Calculated properties

Formula, System, Theory, Remark, "Core-level C 1s binding-energy shift (relative to C bonded to 2 H, C and Ga in gaseous GaEt3, after adding the adsorbate-free surface's work function) [eV]", "Initial-state part of the C 1s shift (relative to C bonded to 2 H, C and Ga in gaseous GaEt3, after adding the adsorbate-free surface's work function) [eV]", "Final-state (screening) part of the C 1s shift (relative to C bonded to 2 H, C and Ga in gaseous GaEt3, after adding the adsorbate-free surface's work function) [eV]"
Ru(0001) surface with a 1/4 ML p(2×2) oxygen adlayer in hcp hollow sites, "C atom (in C2H5; bonded to 2 H and C, and to Ru of the surface) of reacted GaEt3 (split into C4H10Ga (on Ru) and C2H5 (on Ru)), coverage 0.99 per nm²", r²SCAN ΔSCF on r²SCAN+rVV10 geometries, not checked against measurements; other products may be lower, -1.56, 1.24, -2.80